First-principles data

We ran r2SCAN on a neutral vacant gold site (next to 8 Au, 2 Ga and 2 Zn) in Au-Zn-Ga compound Au<sub>6</sub>ZnGa in C2/m (calculated in a cell of 32 atoms) (remark: doubtful) and found that its density of states within about 0.4 eV of the Fermi level is 0.260 states/eV per atom. We ran PBEsol on a lead dopant on a tin site in vanadium tin oxide VSnO<sub>2</sub> in R-3m (x_Pb = 14.3%) and found that its density of states within about 0.4 eV of the Fermi level is 0.677 states/eV per atom, its spin polarisation near the Fermi level is 80.11 %, its net spin moment of the cell is 12.71 μB and its largest spin moment on one atom is 1.512 μB. We ran PBEsol on a cadmium dopant on a niobium site (8-fold site) in pentaniobium trisilicide in P6<sub>3</sub>/mcm (substituted fraction x = 1/20) and found that its density of states within about 0.4 eV of the Fermi level is 0.681 states/eV per atom. When a neutral oxygen interstitial in Mo3 Se4 Ta1 Te4 in Cm (calculated in a cell of 24 atoms) is calculated with r²SCAN-L, the density of states within about 0.4 eV of the Fermi level is 0.287 states/eV per atom. When a chlorine dopant on a carbon site in C2 Ge1 In1 Mo4 in P-6m2 (substituted fraction x = 1/8) is calculated with MS2, the density of states within about 0.4 eV of the Fermi level is 0.541 states/eV per atom. We ran LDA on a neutral vacant germanium site (site 3 of 3) in barium magnesium aluminum germanide Ba<sub>2</sub>MgAl<sub>3</sub>Ge<sub>4</sub> in P-4m2 (calculated in a cell of 30 atoms) and found that its density of states within about 0.4 eV of the Fermi level is 0.346 states/eV per atom. We ran r2SCAN on a neutral Pd-on-Ga antisite in RhPdGa in I4mm (27-atom cell) and found that its density of states within about 0.4 eV of the Fermi level is 0.715 states/eV per atom. When palladium(II) selenide in R3m is calculated with PBEsol, the density of states within about 0.4 eV of the Fermi level is 0.468 states/eV per atom. When a platinum dopant on a silver site in Pd-Ag-Zn compound Pd<sub>4</sub>AgZn<sub>5</sub> in P4/mmm (substituted fraction x = 1/4) is calculated with LDA, the density of states within about 0.4 eV of the Fermi level is 0.257 states/eV per atom. We ran PBEsol+SOC on D022 tantalum trialuminide in I4/mmm and found that its density of states within about 0.4 eV of the Fermi level is 0.192 states/eV per atom. When a selenium dopant on a copper site in orthorhombic SrCuO<sub>2</sub> (substituted fraction x = 1/8) is calculated with HSE06, the density of states within about 0.4 eV of the Fermi level is 0.129 states/eV per atom. When the Ta-Cu-Zn compound TaCu<sub>3</sub>Zn<sub>2</sub> in P4/mmm is calculated with r²SCAN+SOC, the density of states within about 0.4 eV of the Fermi level is 0.393 states/eV per atom.